Crystal & Symmetry & System & Method & Result \\
\hline
trigonal SnGe$_5$Si$_2$ & P3m1 & ordered, space group P3m1, 10% unlike pairs & PBEsol & ΔE$_f$ 0.06 eV per atom \\
orthorhombic Ti$_3$VSi$_2$Ge$_2$ & Pmmm & - & PET-OMAD-S (machine-learned potential) & lowest optical phonon frequency at Γ (imaginary shown as negative) -69.05 1/cm \\
PbSe & - & sheet, +4.8% biaxial strain in its plane & HSE06@PBE & electron affinity 3.28 eV \\
SrRuO3 & I4/mcm & +0.75% biaxial strain in the (001) plane & PET-OMat-S (machine-learned potential) & strain energy 1.051 meV/atom; average in-plane stress (σ$_{xx}$ + σ$_{yy}$)/2 (tensile > 0) 1.766 GPa \\